Calculated properties

S on O's site in HfZrO4 [Pc] (on the O site with 2 Hf + 1 Zr neighbours at a mean 2.11 Å, net spin 1 μB at charge +3 and 0 μB at charge +2, in a metastable form at charge +3) was studied in HSE06 (remark: one charge is never the lowest (negative U)), where its mass-weighted atomic displacement between the relaxed +3 and +2 charge states equals 3.10 amu^½ Å and its maximum displacement of any atom between the q = +3 and q = +2 geometries equals 0.28 Å.

Within r²SCAN+rVV10, wurtzite ZnO(0001) sandwiched between short-circuited Zr(0001) electrodes (film of 8 cation planes, hcp Zr strained in-plane to the film, one polarization domain) (remark: this method missed its lab check; an interface reacted; sensitive to the k-mesh; a band edge is near the Fermi level in r2SCAN+rVV10, so carriers may spill into the film; includes any change in the interface's bonding) is found to have a switching-induced shift of the electron injection barrier (P away from minus toward the electrode) of 0.09 eV and an eff. screening length of 0.005 Å.

Within PBEsol ΔSCF on r²SCAN+rVV10 geometries, an N atom (bonded to 3 H, and to Co of the surface) of intact adsorbed NH3 on bare Co(0001) (coverage 1.19 per nm²) (remark: not checked against measurements) is found to have an EB(N 1s) + Φ(adsorbate-free surface) − EB(N 1s of N bonded to 3 H in gas-phase NH3) of -0.49 eV.

Within HSE06, Ir on Zr's site in monoclinic ZrO2 [P21/c] (net spin 1 μB at charge -2 and 0 μB at charge -3) (remark: one charge is never the lowest (negative U); such values missed their lab check) is found to have a Franck–Condon shift dFC in charge state -2, from the geometry of charge state -3 of 0.86 eV, a dimensionless Huang–Rhys coupling constant S for the defect relaxing in charge state -2 from its charge -3 geometry of 24, a ħΩ (charge -2, -2/-3 configuration coordinate) of 29 meV, a Franck–Condon shift dFC in charge state -3, from the geometry of charge state -2 of 0.89 eV, a dimensionless Huang–Rhys coupling constant S for the defect relaxing in charge state -3 from its charge -2 geometry of 22 and a ħΩ (charge -3, -2/-3 configuration coordinate) of 32 meV.

Within r²SCAN ΔSCF on r²SCAN+rVV10 geometries, a C atom (in C8H21N3Ta; bonded to N and 3 C) of the adsorbed product of the step N-Ta(NtBu)(NEt2)2* + NH3 → N-Ta(NtBu)(NH2)(NEt2)* + HNEt2 (earlier: Ta(NtBu)(NEt2)3 binds at N-H and loses NEt2 as HNEt2) on NH2- and NH-covered beta-phase Si3N4(0001) (6.0 and 6.0 per nm², respectively) (adsorbed at a surface density of 0.67 × 10¹⁴ per cm²) (remark: its lab check passed, but had no case like this; the product may have lower forms) is found to have a C 1s binding energy (referenced to the vacuum level of the adsorbate-free surface, calibrated to one measured line) of 290.16 eV.

An ordered monolayer of the thiol C6HF5S (R-SH → RS* + ½ H2, R = pentafluorophenyl) on unfunctionalized NiAl(110) (4.33 × 10¹⁴ molecules/cm², 2 per cell) was studied in r²SCAN+rVV10 on rev-vdW-DF2 geometries (remark: not checked against measurements), where its monolayer formation energy per molecule from the uncoated substrate and the vapor (negative values favorable) equals -1.52 eV and its work function of the bare surface equals 4.86 eV.

Within r²SCAN, a free-standing 0.89 nm thick (001) film of Cu3Al [Pmmn] (with the a axis shorter than b, 8 atomic layers, both faces Al/Cu-terminated and cut 0.77 Å above the next Cu layer) (remark: this method missed its lab check on elements' work functions) is found to have a Φ of 4.54 eV.

Rh_Si in 4H-SiC (4H polytype, charge -1, spin 1, on the hexagonal site of Si, about Cs symmetry, nucleus: Si with 4 C at 1.85 to 1.89 Å, 3.08 Å from the atom with the most spin, mean of 2 alike) was studied in DD-PBE0 on HSE06 geometries (remark: the ground state is unsure), where its site spin magnetisation (Voronoi-cell integration) equals 0.031 electrons.